DFT results

When interstitial Mo in α-Al2O3 (R-3c) (charge 0) is calculated with DFT-r2SCAN (remark: such values missed their lab check, which had only other elements), the initial-state contribution to the Al 2p XPS binding-energy shift from the pristine crystal, averaged over 2 atoms 2.2 Å from the defect centre is -0.30 eV, the initial-state contribution to the Al 2p XPS binding-energy shift from the pristine crystal, averaged over 6 atoms 2.8 Å from the defect centre is -0.04 eV and the initial-state contribution to the Al 2p XPS binding-energy shift from the pristine crystal, averaged over 2 atoms 4.7 Å from the defect centre is 0.35 eV.

We ran DFT-r2SCAN on S on N's site next to a vacancy of N in wurtzite AlN (P63mc) (charge 0) (remark: such values missed their lab check, which had only other elements) and found that its initial-state Al 2p BE shift vs. pristine bulk (one atom, 1.4 Å from defect center) is -0.27 eV, its initial-state Al 2p BE shift vs. pristine bulk (one atom, 2.3 Å from defect center) is 0.04 eV, its initial-state Al 2p BE shift vs. pristine bulk (one atom, 2.4 Å from defect center) is -0.12 eV, its initial-state Al 2p BE shift vs. pristine bulk (one atom, 2.7 Å from defect center) is 0.27 eV, its initial-state Al 2p BE shift vs. pristine bulk (one atom, 2.8 Å from defect center) is 0.35 eV and its initial-state Al 2p BE shift vs. pristine bulk (one atom, 3.2 Å from defect center) is -0.29 eV.

We ran DFT-r2SCAN on hydrogen in an interstitial position in AlAs (q = -1) (remark: such values missed their lab check, which had only other elements) and found that its initial-state contribution to the Al 2p XPS binding-energy shift from the pristine crystal, averaged over 2 atoms 1.9 Å from the defect centre is -0.45 eV, its initial-state contribution to the Al 2p XPS binding-energy shift from the pristine crystal, averaged over 2 atoms 2.6 Å from the defect centre is -0.37 eV, its initial-state contribution to the Al 2p XPS binding-energy shift from the pristine crystal, averaged over 2 atoms 4.5 Å from the defect centre is -0.32 eV and its initial-state Al 2p BE shift vs. pristine bulk (one atom, 4.7 Å from defect center) is -0.26 eV.

We ran DFT-r2SCAN on N on O's site in rhombohedral LaAlO3 (R-3c) (charge +3) (remark: such values missed their lab check, which had only other elements) and found that its initial-state Al 2p BE shift vs. pristine bulk (one atom, 1.9 Å from defect center) is 0.22 eV, its initial-state La 3d BE shift vs. pristine bulk (one atom at 2.6 Å from the defect center, lower-valued of 2 distinct environments there) is -0.34 eV, its initial-state La 3d core-level binding energy shift relative to the pristine crystal for an atom 2.6 Å from the defect center (higher value of 2 inequivalent site types at that distance) is 0.46 eV, its initial-state Al 2p BE shift vs. pristine bulk (one atom, 2.6 Å from defect center) is 0.41 eV, its initial-state La 3d BE shift vs. pristine bulk (one atom, 3.2 Å from defect center) is 0.25 eV and its initial-state La 3d BE shift vs. pristine bulk (one atom, 3.3 Å from defect center) is 0.31 eV.